First-principles data

When NiBe7B2 in #139 (non-spin-polarized) is calculated with DFT-r2SCAN, the density is 2.95 g/cm³, the cohesive energy is 4.45 eV/atom and the states at Fermi level is 0.21 per eV per atom. We ran r²SCAN+rVV10 on Mg5(OH)10·18H2O in #1 and found that its net moment is 0.0 μB/atom. When MoCrReB6 in #156 is calculated with DFT-r2SCAN, the volume is 9 Å³/atom. When NbVO4 in #113 is calculated with r²SCAN+rVV10, the density is 5.27 g/cm³, the energy above competing phases is -35 meV/atom and the cohesive energy is 6.72 eV/atom.